DFT results

- PtLuP(11-20) surface (P-6m2), 8.1 Å film: PET-MAD-S 1.6 (machine-learned potential) surface energy γ 1.6 J/m^2
- Rh2Zr (Pnma): GGA-PBEsol formation enthalpy -0.7 eV per atom
- CaLaCuSe2Te (Cmcm), Cl substituting for Te, 1 in 6: GGA-PBEsol substitution energy -0.3 eV
- Co8W (I4/mmm): GGA-PBEsol (remark: without LO-TO splitting) top zone-centre optical mode 292 cm-1
- Ir3TiCa2 (P63/mmc), Ca_Ir×, 36-atom cell, from the pure elements: GGA-PBEsol formation enthalpy 2.5 eV
- Re4Al11 (P-1), Ge substituting for Al (site 2 of 6), 4.55% Ge: HSE06 density of electronic states g(E) within roughly 0.4 eV on either side of the Fermi level 0.150 states/eV per atom
- FeVTa2(110) surface (P4/mmm), 6.5 Å film: MGGAC density of electronic states g(E) within roughly 0.2 eV on either side of the Fermi level 0.796 states/eV per atom, spin polarisation of the electronic states near the Fermi level -20.32 %, largest atomic spin magnetic moment 1.815 μB
- SrGeN2 (I-42d), neutral Sr vacancy, 32-atom cell: HSE06 calculated widest band gap in the vicinity of the Fermi level 3.382 eV, calculated HOMO-LUMO energy gap ΔE_HL 0.000 eV, total spin magnetic moment of the cell 1.999 μB, largest atomic spin magnetic moment 0.130 μB
- Co4NiCu3 (R-3m), neutral Co vacancy (next to 6 Co and 6 Cu), 32-atom cell: r²SCAN density of electronic states g(E) within roughly 0.4 eV on either side of the Fermi level 0.754 states/eV per atom, spin polarisation of the electronic states near the Fermi level -63.51 %, total spin magnetic moment of the cell 29.64 μB, largest atomic spin magnetic moment 1.951 μB
- NiRhBa2(11-20) surface (R3m), 4.2 Å film: r2SCAN+rVV10 surface energy γ 0.7 J/m^2
- PdPtFe3Mn, (110)-oriented film, about 8 Å thick (on the ordered crystal's own axes), with Ni for the outermost Mn: vdW-DF2 (remark: doubtful) electron work function 5.3 eV
- A15 Nb3Pt (Pm-3n), Pb substituting for Nb, 4.17% Pb: OFR2 density of electronic states g(E) within roughly 0.4 eV on either side of the Fermi level 0.970 states/eV per atom
- NpAl4 (Imma): PBEsol+D3(BJ) (remark: not the ground state; doubtful: it includes the strain energy of another functional's geometry) formation enthalpy 0.1 eV per atom
- IrRuTaMg(110) surface (F-43m), 15.4 Å film: r2SCAN+D3(BJ)-ATM+SOC (remark: doubtful: it includes the strain energy of another functional's geometry) surface energy γ 2.9 J/m^2
- Cs2Sr2AsBi (P4mm): SCAN0 calculated widest band gap in the vicinity of the Fermi level 2.350 eV, calculated HOMO-LUMO energy gap ΔE_HL 2.350 eV
- ordered Hf0.5Zr2.5Fe4In (C2/m): PET-OMat-S (machine-learned potential) polycrystalline shear modulus in the Voigt-Reuss-Hill approximation 77.40 GPa, aggregate Young's modulus Y (VRH) 197.2 GPa, maximum zone-centre phonon frequency ω_max of the modelled cell 239.8 cm-1, alloy formation enthalpy from the R-3m parent compounds Hf3Fe4In and Zr3Fe4In -4.449 meV/atom, Voigt-Reuss-Hill Poisson ratio ν_VRH 0.274, longitudinal wave velocity of the polycrystalline aggregate 5.322 km/s